[PET-OMat-S (machine-learned potential)] tetragonal intermetallic NbIr2Cu in I4/mmm, No. 139: formation energy = -0.36 eV/atom
[rigid-ion Morse (force field)] orthorhombic strontium magnesium oxide (SrMg2O3) in Immm, No. 71, (100) facet, slab thickness = 10.0 Å: surface energy = 1.31 J/m2
[DFT (r2SCAN)] tetragonal intermetallic Sr2Rh4Sn3Bi in P-4m2, No. 115: lattice constant a = 4.615 Å, lattice constant c = 10.65 Å
[DFT (PBEsol)] SrSnO3 in R-3c: lattice constant a = 5.763 Å, lattice constant c = 13.87 Å, density = 6.351 g/cm³, mean distance to the nearest neighbour = 2.149 Å, mean distance from Sr to its 3 nearest neighbours = 2.496 Å; vs experiment: SrSnO3 (orthorhombic, Pnma): density 6.56 g/cm³ (powder, X-ray density)
[DFT (r2SCAN)] tetragonal aluminium in I4/mmm, No. 139, substitutional Ru dopant (RuAl), 6.25% Ru doping: density of states within about 0.4 eV of the Fermi level = 0.421 states/eV per atom
[EV93] Ag2I6Te, 2D sheet: electron affinity = 3.89 eV
[DFT (PBEsol)] orthorhombic intermetallic NiCu in Pnma, No. 62: lattice constant a = 7.022 Å, lattice constant b = 3.513 Å, lattice constant c = 6.990 Å, density = 9.418 g/cm³, mean distance to the nearest neighbour = 2.454 Å, shortest distance between two atoms = 2.447 Å
[MS1] monoclinic yttrium scandium indium selenide (Y2ScIn3Se6) in C2/m, No. 12, (010) facet, slab thickness = 6.0 Å: ionization energy = 3.78 eV
[AM05] orthorhombic vanadium aluminum iron nitride (V6AlFeN2) in Amm2, No. 38: theoretical band gap = 0.00 eV
[LDA+U] orthorhombic niobium(IV) oxide in Pnma, No. 62: density of states within about 0.4 eV of the Fermi level = 0.554 states/eV per atom
[B3LYP+SOC] tetragonal Hg2SSe in I-42d, No. 122, neutral vacant S site (VS), simulation box of 32 atoms: theoretical widest gap near the Fermi level = 1.071 eV, theoretical gap between filled and empty levels = 1.071 eV
[r²SCAN+rVV10] rhombohedral indium manganese gallium oxide (InMn2GaO6) in R3, No. 146, Cl substitutional on O (ClO) (3-fold site), 1 of 24 replaced: net spin moment of the cell = 33 μB, largest spin moment on one atom = 4.188 μB
[DFT (r2SCAN)] hexagonal indium gallium oxide (InGaO3) in P6_1, No. 169: lattice constant a = 6.006 Å, lattice constant c = 15.22 Å, density = 4.872 g/cm³, mean distance to the nearest neighbour = 1.887 Å, mean distance from In to its 5 nearest neighbours = 2.133 Å
[rev-vdW-DF2] CaBi, (10-10) film, about 13 Å thick: theoretical band gap = 0.00 eV
[PBEsol+DMFT] hexagonal intermetallic MnCuGa in P-62m, No. 189: largest lasting moment of a d shell in the paramagnet = 3.119 μB, largest instantaneous moment of a d shell = 3.359 μB
[hybrid DFT (HSE06)] monoclinic AsBe2P3Si2 in Pm, No. 6: mean electron effective mass = 0.34 m_e